First-principles data

## GaBiIn<sub>2</sub>S<sub>6</sub> [Cm]
optB88-vdW results
remark: doubtful: the cell and its end members may not have kept one structure
mixing energy relative to BiInS<sub>3</sub> and GaInS<sub>3</sub> in the Cmc21 structure: 71.61 meV atom⁻¹